Calculated properties

* an In vacancy near the interface of pseudomorphic In0.5Ga0.5As on InP(001), 3.7 Å into the InP from interface 1, at a site bonded to 4 P: HSE06 hybrid DFT (remark: one site in one model; the defect moves or rebonds away from this site; this method missed its lab check) isotropic 115In hyperfine parameter at the most spin-polarized atom in charge state 0 2682.0 MHz
* an In dangling bond (backed by two As and one O) near the interface of HfO2 on In-terminated InAs(001), 0.2 Å into the InAs from interface 1, the upper cation-terminated (001) face of InAs against HfO2: HSE06 hybrid DFT (remark: one site in one model; this method missed its lab check) isotropic 115In hyperfine parameter at the most spin-polarized atom in charge state 0 6469.7 MHz